DFT results

| Crystal | System | Method | Remark | Result |
|---|---|---|---|---|
| reaction Mo(cyclo[CCHCHCHCH])(Cp)* → Mo(Cp)* + cyclo[CCHCHCHCH]* on Mo(111) | - | r2SCAN+rVV10//rev-vdW-DF2 | the same calculation in rev-vdW-DF2 missed its lab check; an adsorbate's ring lies on the surface, and has nearly left its metal; the barrier may be far too high, as the path may not begin at the reactant's lowest pose | E_a from the adsorbed reactant 0.94 eV |
| splitting of adsorbed H₂ into 2 adsorbed hydrogen atoms on the ruthenium (0001) surface carrying 6.9 CH₃ species per square nanometer | 1.02 nm² cell | r2SCAN+rVV10//rev-vdW-DF2 | the same calculation in rev-vdW-DF2 missed its lab check on clean surfaces' barriers | E_a from the adsorbed reactant 0.00 eV; E_a of the reverse step, with the products adsorbed apart as the reference 0.45 eV; saddle-point energy with respect to the gaseous reactant -0.53 eV; E_TS(covered) − E_TS(clean), both relative to the gas phase 0.14 eV |
| the reaction CH3OH* → CH2OH* + H* on Ir(111) precovered with 9.7 O per nm² | 1.03 nm² cell | optB88-vdW//rev-vdW-DF2 | the same calculation in rev-vdW-DF2 missed its lab check on clean surfaces' barriers; the layer rearranges into a higher form than its reference, and a lower one may exist; the barrier may be too high, as the path starts above the reactants' lowest state; the search may have missed a lower arrangement of the layer | E_a from the adsorbed reactant 1.40 eV; E_a of the reverse step, with the products adsorbed apart as the reference 0.66 eV |
| the reaction CH2C(O)CHCC* → CHC(O)CHCC* + H* on Rh(100) | - | optB88-vdW//rev-vdW-DF2 | the same calculation in rev-vdW-DF2 missed its lab check | E_a from the adsorbed reactant 0.99 eV |
| reaction Al(N(CH3)2)(Me-amd)* → Al(Me-amd)* + N(CH3)2* on Al/Cu-terminated η2-CuAl(001) (axes b < c < a) | Me-amd: N,N'-dimethylacetamidinate | RPBE//rev-vdW-DF2 | the barrier may be too low, as DFT didn't follow the whole path | E_a from the adsorbed reactant 1.54 eV |
| reaction Hf(CpH)(NH2)Cl2* → Hf(CpH)(NH2)Cl* + Cl* on Hf/N-terminated HfN(100) | - | r2SCAN+rVV10//rev-vdW-DF2 | the same calculation in rev-vdW-DF2 missed its lab check | E_a from the adsorbed reactant 0.30 eV |
| Ni adatom formation via Ni(CH₃N(CH₃)CH₂C(CH₃)O)* → Ni* + CH₃N(CH₃)CH₂C(CH₃)O* on the Al-terminated (100) face of NiAl | - | r2SCAN+rVV10//rev-vdW-DF2 | the same calculation in rev-vdW-DF2 missed its lab check; an earlier saddle may be higher | E_a from the adsorbed reactant 0.56 eV |
| CH₃NC(CH₃)NCH* → CH₃CNCH* + CH₃N* on Co/Si-terminated CoSi₂(110) | - | optB88-vdW//rev-vdW-DF2 | the same calculation in rev-vdW-DF2 missed its lab check | E_a from the adsorbed reactant 0.95 eV |
| reaction CH₃CCHCCH₂* → CH₂CCH* + CH₃C* on Al/Cu-terminated θ-CuAl₂(101) | - | r2SCAN+rVV10//rev-vdW-DF2 | the same calculation in rev-vdW-DF2 missed its lab check; the surface itself rearranges; a much lower path may exist | E_a from the adsorbed reactant 1.83 eV |
| Al(N(CH₃)₂)2* → Al(N(CH₃)₂)* + N(CH₃)₂* on Al-terminated Ni₂Al₃(10-11) | - | rev-vdW-DF2 | this method missed its lab check | E_a from the adsorbed reactant 0.71 eV |
| the reaction SiI2OCH(CH3)2* → CH3CH(CH3)O* + SiI2* on Si/Ti-terminated C54-TiSi2(131) (axes a < b < c) | - | optB88-vdW//rev-vdW-DF2 | the same calculation in rev-vdW-DF2 missed its lab check; further bonds break past the saddle | E_a from the adsorbed reactant 0.50 eV |
| reaction NiCp(NO)* → Ni(cyclo[CCHCHCHCH])(NO)* + H* on Ni/Si-terminated NiSi(111) precovered with 4.3 I per nm² | 1.16 nm² cell | optB88-vdW//rev-vdW-DF2 | the same calculation in rev-vdW-DF2 missed its lab check on clean surfaces' barriers; the layer rearranges into a higher form than its reference, and a lower one may exist; the barrier may be too high, as the path starts above the reactants' lowest state | E_a from the adsorbed reactant 2.22 eV |